First-principles data

crystal & space group & method & result \\
\hline
(10$\bar{1}$0)-oriented ScTi$_{2}$GeN$_{2}$ surface & P6$_{3}$/mmc & r2SCAN & surface formation energy 1.49 J m⁻² \\
SrHf$_{20}$Se$_{12}$ & R$\bar{3}$m & r2SCAN & net magnetization 0.00 μ_B/atom \\